Simulation summary

Ti3MoAl2 in P-3m1, no. 164 | MACE-MPA-0 (machine-learned potential) | isotropic shear modulus μ (Hill approximation): 63.35 GPa | E_VRH: 165.9 GPa | elastic stiffness constant C11: 242.9 GPa | elastic stiffness constant C12: 120.3 GPa | elastic stiffness constant C13: 77.17 GPa | elastic stiffness constant C33: 267.8 GPa
KNa3H4 in Pm-3m, no. 221 | r²SCAN+D3(BJ) | isotropic shear modulus μ (Hill approximation): 18.17 GPa | E_VRH: 42.71 GPa | ΔH_mix relative to KH (Fm-3m) and NaH (Fm-3m): 54.31 meV/atom | polycrystalline Poisson's ratio ν (Hill average): 0.175 | longitudinal sound velocity vl (polycrystalline): 5.604 km/s | vt (polycrystal): 3.516 km/s
Ga6Te2Se3S in Cm, no. 8 | PET-OMAD-S+D3(BJ) (machine-learned potential) | isotropic shear modulus μ (Hill approximation): 20.34 GPa | E_VRH: 50.81 GPa | polycrystalline Poisson's ratio ν (Hill average): 0.249
Sr4Ca2SSe3Te2 in C2/m, no. 12 | SevenNet-0 (machine-learned potential) | isotropic shear modulus μ (Hill approximation): 20.48 GPa | E_VRH: 52.33 GPa | ω_max(Γ) of the simulation cell: 213.4 cm⁻¹ | ΔH_mix relative to Ca6SSe3Te2 (C2/m) and Sr6SSe3Te2 (C2/m): 21.85 meV/atom | polycrystalline Poisson's ratio ν (Hill average): 0.278 | longitudinal sound velocity vl (polycrystalline): 3.993 km/s